La4AuSeS2 [P2/m] was studied in r2SCAN+rVV10, where its λ_dip (reflectance) equals 460 nm and its reflectance at the dip equals 16 %. Within r²SCAN, Sc4AsSe4 [I4/m] is found to have a λ_dip (reflectance) of 420 nm and a reflectance at the dip of 27 %. Ti4PTe5 [C2/m] was studied in r²SCAN, where its λ_dip (reflectance) equals 530 nm and its reflectance at the dip equals 36 %. HfZrPd2Cu2Ga2 [P-4m2] was studied in r²SCAN, where its λ_dip (reflectance) equals 390 nm and its reflectance at the dip equals 38 %. SrHfAs2 (strontium hafnium arsenide) [R-3m] was studied in r²SCAN, where its λ_dip (reflectance) equals 420 nm and its reflectance at the dip equals 26 %. the Y-Cu-Zn-Al compound Y2CuZn3Al4 [P-4m2] was studied in r²SCAN, where its λ_dip (reflectance) equals 660 nm and its reflectance at the dip equals 51 %. the Hf-Bi compound HfBi [Cmcm] was studied in r²SCAN, where its λ_dip (reflectance) equals 420 nm and its reflectance at the dip equals 46 %. Within r²SCAN, Pt2GaGe (platinum gallium germanide) [Pmmn] is found to have a λ_dip (reflectance) of 490 nm and a reflectance at the dip of 48 %. Within r²SCAN, the Hf-Ni-Cu-Al compound HfNiCuAl [F-43m] is found to have a λ_dip (reflectance) of 460 nm and a reflectance at the dip of 35 %. LaRh2In2 [P4/nmm] was studied in r²SCAN, where its λ_dip (reflectance) equals 720 nm and its reflectance at the dip equals 53 %. the Ti-Rh-Al compound TiRh2Al8 [Immm] was studied in r²SCAN, where its λ_dip (reflectance) equals 510 nm and its reflectance at the dip equals 46 %. Within r²SCAN, La5IrAg2 [Pbam] is found to have a λ_dip (reflectance) of 440 nm and a reflectance at the dip of 37 %. Y6IrSe3S2 [C2/m] was studied in r²SCAN, where its λ_dip (reflectance) equals 500 nm and its reflectance at the dip equals 21 %. Within r²SCAN, Y3Zr3NbN8 (yttrium zirconium niobium nitride) [R-3m] is found to have a λ_dip (reflectance) of 670 nm and a reflectance at the dip of 5 %. the Ni-Zn-Sn compound Ni2Zn3Sn2 [P63/mmc] was studied in r²SCAN, where its λ_dip (reflectance) equals 420 nm and its reflectance at the dip equals 47 %. the Zr-Ni-Ir compound Zr6NiIr5 [Immm] was studied in r²SCAN, where its λ_dip (reflectance) equals 480 nm and its reflectance at the dip equals 41 %.